{"compound": "tantalum (Ta)", "space_group": "Im-3m", "system": "freestanding 0.7 nm (110) film, 3-atomic-layer slab, ordered Cl adsorption on the top side at a coverage of 6.5 × 10¹⁴ atoms/cm², conduction along [001] at 300 K", "method": "r²SCAN", "remark": "not checked against measurements", "ballistic conductance per unit width G/W [G₀/nm]": 12.1, "ballistic conductance normalised to cross-sectional area [×10¹⁵ S/m²]": 1.34, "ratio of ballistic conductance per cross-sectional area to that of the bulk": 0.759, "σ/σ_bulk in the constant relaxation time approximation with τ = τ_bulk": 0.646, "ballistic conductance relative to the clean film along the same crystal direction": 0.730}
{"compound": "platinum (Pt)", "space_group": "Fm-3m", "system": "freestanding 1.18 nm (100) film, at 300 K, for charge transport in the [001] direction in a slab of 6 atomic planes", "method": "RPBE on rescaled PBEsol geometries", "remark": "not checked against measurements", "ballistic conductance per unit width G/W [G₀/nm]": 22.9, "ballistic conductance normalised to cross-sectional area [×10¹⁵ S/m²]": 1.48, "ratio of ballistic conductance per cross-sectional area to that of the bulk": 0.720, "σ/σ_bulk in the constant relaxation time approximation with τ = τ_bulk": 0.517}
{"compound": "cobalt aluminide (CoAl)", "space_group": "Pm-3m", "system": "freestanding 1.84 nm (100) film, 13 atomic layers, Al-terminated on both sides, T = 300 K, transport along [011]", "method": "r2SCAN on rescaled PBEsol geometries", "remark": "not checked against measurements", "width-normalized ballistic conductance at ΔE_F = -0.2 eV [G₀/nm]": 11.8, "width-normalized ballistic conductance at ΔE_F = -0.1 eV [G₀/nm]": 11.7, "width-normalized ballistic conductance at ΔE_F = +0.1 eV [G₀/nm]": 11.4, "width-normalized ballistic conductance at ΔE_F = +0.2 eV [G₀/nm]": 13.8}
{"compound": "rhodium (Rh)", "space_group": "Fm-3m", "system": "freestanding 1.75 nm (110) film, at 300 K, for charge transport in the [1-10] direction in a slab of 13 atomic planes", "method": "r²SCAN", "remark": "not checked against measurements; magnetic here, unlike the bulk, perhaps spuriously; functionals differ widely on its moments", "ballistic conductance per unit width G/W [G₀/nm]": 34.2, "ballistic conductance normalised to cross-sectional area [×10¹⁵ S/m²]": 1.51, "ratio of ballistic conductance per cross-sectional area to that of the bulk": 0.654, "σ/σ_bulk in the constant relaxation time approximation with τ = τ_bulk": 0.512, "ballistic conductance fraction max(G↑, G↓)/(G↑ + G↓) [%]": 50}
{"compound": "ruthenium aluminide (RuAl)", "space_group": "Pm-3m", "system": "freestanding 1.05 nm (110) film, 5-atomic-layer slab, ordered N adsorption on the top side at a coverage of 7.9 × 10¹⁴ atoms/cm², conduction along [001] at 300 K", "method": "RPBE on rescaled r2SCAN geometries", "remark": "not checked against measurements; functionals differ widely on its moments", "width-normalized ballistic conductance at ΔE_F = -0.2 eV [G₀/nm]": 13.9, "width-normalized ballistic conductance at ΔE_F = -0.1 eV [G₀/nm]": 12.1, "width-normalized ballistic conductance at ΔE_F = +0.1 eV [G₀/nm]": 11.1, "width-normalized ballistic conductance at ΔE_F = +0.2 eV [G₀/nm]": 9.78}
{"compound": "copper (Cu)", "space_group": "Fm-3m", "system": "freestanding 0.76 nm (110) film, 6-atomic-layer slab, ordered O adsorption on the top side at a coverage of 5.5 × 10¹⁴ atoms/cm², conduction along [001] at 300 K", "method": "PBEsol on rescaled r2SCAN geometries", "remark": "not checked against measurements", "ballistic conductance per unit width G/W [G₀/nm]": 6.21, "ballistic conductance normalised to cross-sectional area [×10¹⁵ S/m²]": 0.637, "ratio of ballistic conductance per cross-sectional area to that of the bulk": 0.570, "σ/σ_bulk in the constant relaxation time approximation with τ = τ_bulk": 0.277, "ballistic conductance relative to the clean film along the same crystal direction": 0.601}
{"compound": "molybdenum phosphide (MoP)", "space_group": "P-6m2", "system": "freestanding 0.84 nm (10-10) film, asymmetric slab of 6 atomic layers, ordered N adlayer of 9.7 atoms/nm² on the P-terminated top surface, T = 300 K, transport along [1-210]", "method": "r²SCAN", "remark": "not checked against measurements; the adsorbed layer is unstable against desorbing as molecules", "width-normalized ballistic conductance at ΔE_F = -0.2 eV [G₀/nm]": 6.26, "width-normalized ballistic conductance at ΔE_F = -0.1 eV [G₀/nm]": 5.60, "width-normalized ballistic conductance at ΔE_F = +0.1 eV [G₀/nm]": 5.46, "width-normalized ballistic conductance at ΔE_F = +0.2 eV [G₀/nm]": 5.30}
{"compound": "ruthenium monosilicide (RuSi)", "space_group": "Pm-3m", "system": "freestanding 0.41 nm (110) film, at 300 K, for charge transport in the [001] direction in a slab of 2 atomic planes", "method": "r²SCAN", "remark": "not checked against measurements", "ballistic conductance per unit width G/W [G₀/nm]": 5.11, "ballistic conductance normalised to cross-sectional area [×10¹⁵ S/m²]": 0.960, "ratio of ballistic conductance per cross-sectional area to that of the bulk": 2.21, "σ/σ_bulk in the constant relaxation time approximation with τ = τ_bulk": 1.03}
{"compound": "iridium (Ir)", "space_group": "Fm-3m", "system": "freestanding 2.31 nm (100) film, at 300 K, for charge transport in the [001] direction in a slab of 12 atomic planes", "method": "r²SCAN", "remark": "not checked against measurements", "ballistic conductance per unit width G/W [G₀/nm]": 49.8, "ballistic conductance normalised to cross-sectional area [×10¹⁵ S/m²]": 1.67, "ratio of ballistic conductance per cross-sectional area to that of the bulk": 0.826, "σ/σ_bulk in the constant relaxation time approximation with τ = τ_bulk": 0.661}
{"compound": "tungsten disilicide (WSi2)", "space_group": "I4/mmm", "system": "freestanding 1.19 nm (101) film, [010] transport at 300 K, 12 atomic layers, two Si-terminated surfaces with an as-cut outer Si–W interlayer distance of 0.99 Å", "method": "r²SCAN", "remark": "not checked against measurements", "ballistic conductance per unit width G/W [G₀/nm]": 8.25, "ballistic conductance normalised to cross-sectional area [×10¹⁵ S/m²]": 0.538, "ratio of ballistic conductance per cross-sectional area to that of the bulk": 4.18, "σ/σ_bulk in the constant relaxation time approximation with τ = τ_bulk": 2.32}
{"compound": "NiSi", "space_group": "Pnma", "system": "free-standing 0.51 nm thick (100) film, 8 atomic layers, both faces Si-terminated and cut 0.87 Å above the next Ni layer, 300 K, current along [001]", "method": "PBEsol on rescaled r2SCAN geometries", "remark": "not checked against measurements", "ballistic conductance per unit width G/W [G₀/nm]": 5.08, "ballistic conductance normalised to cross-sectional area [×10¹⁵ S/m²]": 0.771, "ratio of ballistic conductance per cross-sectional area to that of the bulk": 1.51, "σ/σ_bulk in the constant relaxation time approximation with τ = τ_bulk": 0.971}
{"compound": "cobalt disilicide (CoSi2)", "space_group": "Fm-3m", "system": "freestanding 0.51 nm (111) film, 5-layer slab, Si-terminated on both sides, outermost Si–Si interlayer spacing 1.53 Å before relaxation, transport along [1-21] at 300 K", "method": "PBEsol on rescaled r2SCAN geometries", "remark": "not checked against measurements", "width-normalized ballistic conductance at ΔE_F = -0.2 eV [G₀/nm]": 7.23, "width-normalized ballistic conductance at ΔE_F = -0.1 eV [G₀/nm]": 6.52, "width-normalized ballistic conductance at ΔE_F = +0.1 eV [G₀/nm]": 6.11, "width-normalized ballistic conductance at ΔE_F = +0.2 eV [G₀/nm]": 5.81}
{"compound": "Au", "space_group": "Fm-3m", "system": "free-standing 1.91 nm thick (111) film, 8 atomic layers, 300 K, current along [10-1]", "method": "PBEsol + non-self-consistent spin-orbit coupling on rescaled r2SCAN geometries", "remark": "not checked against measurements", "width-normalized ballistic conductance at ΔE_F = -0.2 eV [G₀/nm]": 22.0, "width-normalized ballistic conductance at ΔE_F = -0.1 eV [G₀/nm]": 22.4, "width-normalized ballistic conductance at ΔE_F = +0.1 eV [G₀/nm]": 23.1, "width-normalized ballistic conductance at ΔE_F = +0.2 eV [G₀/nm]": 23.0}
{"compound": "Nb", "space_group": "Im-3m", "system": "free-standing 1.15 nm thick (111) film, 12 atomic layers, 300 K, current along [10-1]", "method": "PBEsol + non-self-consistent spin-orbit coupling on rescaled r2SCAN geometries", "remark": "not checked against measurements; functionals differ widely on its moments", "width-normalized ballistic conductance at ΔE_F = -0.2 eV [G₀/nm]": 12.2, "width-normalized ballistic conductance at ΔE_F = -0.1 eV [G₀/nm]": 8.26, "width-normalized ballistic conductance at ΔE_F = +0.1 eV [G₀/nm]": 7.72, "width-normalized ballistic conductance at ΔE_F = +0.2 eV [G₀/nm]": 8.33}
{"compound": "tantalum nitride (TaN)", "space_group": "P-6m2", "system": "freestanding 0.43 nm (0001) film, 3 atomic layers, Ta-terminated on both sides, T = 300 K, transport along [11-20]", "method": "PBEsol on rescaled r2SCAN geometries", "remark": "not checked against measurements; functionals differ widely on its moments", "ballistic conductance per unit width G/W [G₀/nm]": 8.24, "ballistic conductance normalised to cross-sectional area [×10¹⁵ S/m²]": 1.48, "ratio of ballistic conductance per cross-sectional area to that of the bulk": 31.9, "σ/σ_bulk in the constant relaxation time approximation with τ = τ_bulk": 25.7}
{"compound": "Ag", "space_group": "Fm-3m", "system": "free-standing 0.41 nm thick (100) film, 2 atomic layers, 300 K, current along [001]", "method": "RPBE on rescaled r2SCAN geometries", "remark": "not checked against measurements", "width-normalized ballistic conductance at ΔE_F = -0.2 eV [G₀/nm]": 4.97, "width-normalized ballistic conductance at ΔE_F = -0.1 eV [G₀/nm]": 5.09, "width-normalized ballistic conductance at ΔE_F = +0.1 eV [G₀/nm]": 5.30, "width-normalized ballistic conductance at ΔE_F = +0.2 eV [G₀/nm]": 5.40}
{"compound": "cobalt monosilicide (CoSi)", "space_group": "P213", "system": "freestanding 0.22 nm (100) film, thickness: 4 atomic layers, termination on both faces: Co/Si cut 0.87 Å above the next Co/Si layer, temperature: 300 K, current direction: less conductive in-plane <100>", "method": "RPBE on rescaled r2SCAN geometries", "remark": "not checked against measurements; the relaxation wasn't fully converged; functionals differ widely on its moments", "width-normalized ballistic conductance at ΔE_F = -0.2 eV [G₀/nm]": 3.05, "width-normalized ballistic conductance at ΔE_F = -0.1 eV [G₀/nm]": 2.42, "width-normalized ballistic conductance at ΔE_F = +0.1 eV [G₀/nm]": 3.62, "width-normalized ballistic conductance at ΔE_F = +0.2 eV [G₀/nm]": 3.14}
{"compound": "MoSi2", "space_group": "I4/mmm", "system": "free-standing 1.95 nm thick (001) film, 15 atomic layers, both faces Si-terminated and cut 1.29 Å above the next Mo layer, 300 K, current along [110]", "method": "r²SCAN", "remark": "not checked against measurements", "ballistic conductance per unit width G/W [G₀/nm]": 4.99, "ballistic conductance normalised to cross-sectional area [×10¹⁵ S/m²]": 0.198, "ratio of ballistic conductance per cross-sectional area to that of the bulk": 1.76, "σ/σ_bulk in the constant relaxation time approximation with τ = τ_bulk": 1.64}
{"compound": "scandium trialuminide (Al3Sc)", "space_group": "Pm-3m", "system": "freestanding 1.89 nm (111) film, at 300 K, for charge transport in the [1-21] direction in a slab of 8 atomic planes", "method": "PBEsol on rescaled r2SCAN geometries", "remark": "not checked against measurements", "width-normalized ballistic conductance at ΔE_F = -0.2 eV [G₀/nm]": 10.8, "width-normalized ballistic conductance at ΔE_F = -0.1 eV [G₀/nm]": 10.8, "width-normalized ballistic conductance at ΔE_F = +0.1 eV [G₀/nm]": 8.49, "width-normalized ballistic conductance at ΔE_F = +0.2 eV [G₀/nm]": 9.22}
{"compound": "cobalt (Co)", "space_group": "P63/mmc", "system": "freestanding 0.79 nm (0001) film, at 300 K, for charge transport in the [1-100] direction in a slab of 4 atomic planes", "method": "GGA-PBEsol", "remark": "not checked against measurements; a lower magnetic state may have been missed", "width-normalized ballistic conductance at ΔE_F = -0.2 eV [G₀/nm]": 11.5, "width-normalized ballistic conductance at ΔE_F = -0.1 eV [G₀/nm]": 11.5, "width-normalized ballistic conductance at ΔE_F = +0.1 eV [G₀/nm]": 13.4, "width-normalized ballistic conductance at ΔE_F = +0.2 eV [G₀/nm]": 14.7}
{"compound": "ruthenium (Ru)", "space_group": "P63/mmc", "system": "freestanding 0.64 nm (0001) film, 3-atomic-layer slab, ordered O adsorption on the top side at a coverage of 7.9 × 10¹⁴ atoms/cm², conduction along [11-20] at 300 K", "method": "RPBE on rescaled r2SCAN geometries", "remark": "not checked against measurements", "ballistic conductance per unit width G/W [G₀/nm]": 10.1, "ballistic conductance normalised to cross-sectional area [×10¹⁵ S/m²]": 1.21, "ratio of ballistic conductance per cross-sectional area to that of the bulk": 0.846, "σ/σ_bulk in the constant relaxation time approximation with τ = τ_bulk": 0.504, "ballistic conductance relative to the clean film along the same crystal direction": 0.755}
{"compound": "tungsten (W)", "space_group": "Im-3m", "system": "freestanding 1.35 nm (110) film, at 300 K, for charge transport in the [001] direction in a slab of 6 atomic planes", "method": "r²SCAN", "remark": "not checked against measurements", "ballistic conductance per unit width G/W [G₀/nm]": 19.1, "ballistic conductance normalised to cross-sectional area [×10¹⁵ S/m²]": 1.10, "ratio of ballistic conductance per cross-sectional area to that of the bulk": 1.26, "σ/σ_bulk in the constant relaxation time approximation with τ = τ_bulk": 1.11}
{"compound": "nickel monoaluminide (NiAl)", "space_group": "Pm-3m", "system": "freestanding 0.61 nm (110) film, 3-atomic-layer slab, ordered Cl adsorption on the top side at a coverage of 8.6 × 10¹⁴ atoms/cm², conduction along [001] at 300 K", "method": "PBEsol on rescaled r2SCAN geometries", "remark": "not checked against measurements; the adsorbed atoms are so close that they probably repel and overlap", "ballistic conductance per unit width G/W [G₀/nm]": 6.29, "ballistic conductance normalised to cross-sectional area [×10¹⁵ S/m²]": 0.802, "ratio of ballistic conductance per cross-sectional area to that of the bulk": 0.806, "σ/σ_bulk in the constant relaxation time approximation with τ = τ_bulk": 0.634, "ballistic conductance relative to the clean film along the same crystal direction": 0.668}
{"compound": "AlIr", "space_group": "Pm-3m", "system": "freestanding 4.02 nm (110) film, at 300 K, for charge transport in the [001] direction in a slab of 19 atomic planes", "method": "r²SCAN", "remark": "not checked against measurements", "ballistic conductance per unit width G/W [G₀/nm]": 20.4, "ballistic conductance normalised to cross-sectional area [×10¹⁵ S/m²]": 0.393, "ratio of ballistic conductance per cross-sectional area to that of the bulk": 1.22, "σ/σ_bulk in the constant relaxation time approximation with τ = τ_bulk": 0.970}